Computed values

Calculations on tetragonal TiP [I41md] (spin-paired calculation) with r2SCAN meta-GGA yield a bulk modulus of 143 GPa.
With r2SCAN meta-GGA, we obtain for tetragonal PrPd2P2 [I4/mmm] a density of 7.97 g/cm³, an energy above competing phases of 23 meV/atom and a states at Fermi level of 0.28 per eV per atom.